alpha-cristobalite SiO₂ (101) surface, single silanol coverage 4.9 /nm², reaction O-WCl4* + N2H4 → O-WCl3(NHNH2)* + HCl (co-reactant's ligand exchange; following O-H* + WCl5 → O-WCl4* + HCl; the grafted W is bonded to one O and one OH of the surface), A = 1.63 nm² per surface cell
functional: r²SCAN+rVV10
remark: the saddle may be that of another motion
R(W-N) in the transition-state geometry, new bond: 2.06 Å
R(H-O) in the transition-state geometry, new bond: 0.98 Å
R(H-Cl) in the transition-state geometry, new bond: 1.29 Å
d(N–H) at the TS (bond cleaved): 1.87 Å
d(O–H) at the TS (bond cleaved): 2.67 Å
d(W–Cl) at the TS (bond cleaved): 2.73 Å